According to PBE, monoclinic ordered MgSn$_{0.5}$Si$_{0.5}$N$_{2}$ (space group C2, no. 5) (remark: doubtful) has a hole mass (harmonic mean over directions) of 4.250 m_e.
According to WC, monoclinic ordered Ge$_{0.25}$Si$_{0.75}$O$_{2}$ (space group C2, no. 5) (-0.8% biaxial strain in the (001) plane) has a hole mass (harmonic mean over directions) of 2.299 m_e.
At the PBEsol level, rhombohedral LaBiAl$_{2}$O$_{6}$ (space group R32, no. 155) shows a hole mass (harmonic mean over directions) of 1.795 m_e.
At the WC level, cubic VCoSi (space group F$\bar{4}$3m, no. 216) shows a hole mass (harmonic mean over directions) of 0.673 m_e.
According to PBE, orthorhombic CsLaZr$_{2}$O$_{6}$ (space group Amm2, no. 38) (-1% uniaxial strain along [010]) has a hole mass (harmonic mean over directions) of 1.444 m_e, an energy relative to the unstrained cell of 0.968 meV/atom and a uniaxial stress, positive in tension of -2.072 GPa.
According to LDA, an atomically thin sheet of ZrSn$_{2}$S$_{6}$ has a hole mass (harmonic mean over directions) of 0.323 m_e.
According to rVV10, orthorhombic Y$_{3}$In$_{5}$N$_{8}$ (space group Cmm2, no. 35) (+2.4% biaxial strain in the (001) plane, other dimensions held) (remark: doubtful) has a hole mass (harmonic mean over directions) of 0.546 m_e.
At the PW91 level, W3MoO12 (space group I4mm) (remark: doubtful: the gap is so narrow that the bands may be inverted) shows a hole mass (harmonic mean over directions) of 1.621 m_e.
According to PBEsol, tetragonal HfGe$_{5}$N$_{8}$ (space group I$\bar{4}$, no. 82) (remark: doubtful) has a hole mass (harmonic mean over directions) of 0.998 m_e.
At the r²SCAN level, MgCd4O5 (space group R3m) shows a hole mass (harmonic mean over directions) of 0.342 m_e.
According to LDA, tetragonal Pb$_{3}$MgSnS$_{5}$ (space group I4mm, no. 107) (+3% biaxial strain in the (100) plane, other dimensions held) (remark: doubtful: the gap is so narrow that the bands may be inverted) has a hole mass (harmonic mean over directions) of 0.204 m_e.
At the PBEsol level, orthorhombic Pb$_{2}$ScVO$_{6}$ (space group Amm2, no. 38) shows a hole mass (harmonic mean over directions) of 0.536 m_e, a shear modulus (Hill average) of 35.69 GPa, a Young's modulus (Hill average) of 93.74 GPa, a Poisson's ratio (Hill average) of 0.313 and a longitudinal speed of sound in a polycrystal of 4.184 km/s.
At the PBE+D3 level, BaSnP2O8 (space group C2/m) (-4.5% uniaxial strain along [010]) (remark: doubtful) shows a hole mass (harmonic mean over directions) of 1.942 m_e.
At the r²SCAN level, CaZrO3 (space group Pnma) shows a hole mass (harmonic mean over directions) of 1.610 m_e.
At the rSCAN level, monoclinic CdAl$_{4}$O$_{7}$ (space group C2/c, no. 15) (-1.2% uniaxial strain along [100]) (remark: doubtful) shows a hole mass (harmonic mean over directions) of 1.702 m_e.
According to optB88-vdW, Sc2AsPO8 (space group I-4m2) (+3% uniaxial strain along [100]) has a hole mass (harmonic mean over directions) of 2.931 m_e.